compound  symmetry  case  method  remark  result
Li2(BH4)(NH2)  R-3  (02-21) surface, ending in H over 2 H  r²SCAN  -  shift of the outer H atoms toward the vacuum, relative to the slab midplane 0.04 Å
Sr3MgPtO6  R-3c, rhombohedral  vacancy on the Mg sublattice (VMg), growth conditions giving the lowest defect formation energy  r2SCAN with HSE06 band edges  -  E_f(q = +1, E_F = E_VBM) 2.04 eV; E_f(q = 0, E_F = E_VBM) 1.79 eV; E_f(q = -1, E_F = E_VBM) 2.84 eV; E_f(q = -2, E_F = E_VBM) 4.41 eV
normal spinel magnesium indium oxide(100) slab  -  terminated by a half layer of Mg over In2O4, from the bulk band edges  HSE06  -  valence band maximum below the vacuum level 7.00 eV
AlB2-type MgB2  P6/mmm  dilute Fe solute  r²SCAN  it replaces Mg; with a chemical potential of -0.22 eV for the replaced atom  solution energy referenced to the solute's elemental chemical potential 0.39 eV
MgHgSn2P4  I-4, tetragonal  substitutional La on the Hg site (LaHg)  HSE06  -  donor level (+/0) above E_v 1.35 eV; donor level (+/0) below E_c 0.00 eV
zincblende aluminum phosphide  F-43m, cubic  vacancy on the Al sublattice (VAl), growth conditions giving the lowest defect formation energy  r2SCAN with HSE06 band edges  further charges may be stable  E_f(q = -3, E_F = E_VBM) 8.53 eV
BiIn3S4  Cc, monoclinic  Bi antisite on the In site (BiIn), 4a site (0.03, 0.39, 0.78), most favorable growth conditions for the defect  r2SCAN+rVV10 with HSE06 band edges  further charges may be stable; From another starting structure this defect rearranged the whole cell, so a lower form exists, its energies are upper limits, and its levels may be wrong  ΔH_f (E_F = E_VBM + E_g/2) 0.29 eV
CsAgF3  I4/mcm  (101) surface, ending in half a plane of CsF over F  r²SCAN  -  electron work function 5.88 eV
bcc niobium  Im-3m, cubic  Mg–vacancy pair moving on the Nb sublattice  r²SCAN  -  3D migration energy barrier E_m 0.56 eV; energy of the highest-lying transition state in which the impurity atom moves 0.27 eV; diffusion activation energy Q 3.03 eV; formation energy of a vacancy 2.82 eV; solute–vacancy binding energy E_b (E_b > 0 for attraction) 0.35 eV
Ca4Nb2O9  P21/c  (10-1) surface, ending in O over CaO2  r²SCAN  -  shift of the outer O atoms toward the vacuum, relative to the slab midplane 0.41 Å
K4MgW3O12(010) slab  P-1, triclinic  terminated by O over K, from the bulk band edges  r²SCAN  -  valence band maximum below the vacuum level 6.19 eV
ScMg2Pd5  I4/mmm, tetragonal  Pd vacancy hopping, path: the easiest  r2SCAN on a learned potential's paths  -  migration barrier E_m 0.86 eV
Mg2TaN3  Cmc21  (110) surface, ending in MgN over MgTaN, from the bulk band edges  HSE06  -  valence band maximum below the vacuum level 5.56 eV
Ti3W(012) slab  P2_1/m, monoclinic  terminated by Ti3W over Ti3W  r²SCAN  -  shift of the outer W atoms toward the vacuum, relative to the slab midplane -0.13 Å
chalcopyrite InGaAs2  -  In antisite on the Ga site (InGa), growth conditions giving the lowest defect formation energy  r2SCAN+rVV10 with HSE06 band edges  -  E_f(q = 0, E_F = E_VBM) 0.08 eV
zincblende zinc selenide  F-43m, cubic  Ge hopping between interstitial positions, q=0  HSE06  -  3D migration energy barrier E_m 0.55 eV